{"formula": "triclinic C3H12NNaO8P2", "sg": "P-1", "xc": "r2SCAN+rVV10", "ΔHf [eV/atom]": -1.1}
{"formula": "Rb4PdPtAs2", "sg": "C2/m", "xc": "r2SCAN+rVV10", "ΔHf [eV/atom]": -0.5}